DFT results

## CuAu-I ordered In₀.₅Ga₀.₅As (P-4m2, #115), Si_{Ga}-Zn_{Ga} associate, In and Ga in alternate (001) planes (the real alloy is mostly random), charge 0, atom: As with 1 Si at 2.37 Å, 1 Zn at 2.53 Å and 2 In at 2.64 Å, 2.4 Å from the defect
HSE06 ΔSCF on r2SCAN geometries results
remark: such values missed their lab check; one k-point can split like atoms by about 0.3 eV
As 3d XPS chemical shift relative to the defect-free host: 0.08 eV

## cubic GaAs, Ga_{As}-Te_{As} associate, charge -1, atom: As with 4 Ga at 2.43 to 2.48 Å, 4.0 Å from the defect
r2SCAN ΔSCF results
remark: such values missed their lab check; one k-point can split like atoms by about 0.3 eV
As 3d XPS chemical shift relative to the defect-free host: -0.40 eV
initial-state As 3d binding-energy shift with respect to the pristine crystal: -0.38 eV
ΔEB(As 3d) due to final-state effects (vs. the pristine host): -0.02 eV